crystal; symmetry; case; method; average nearest-neighbor distance [Å]; Ta-site bond length averaged over the 8 nearest neighbours [Å]
VTa₈; I4/mmm; on the lattice of VMo8; r2SCAN meta-GGA; 2.679; 2.720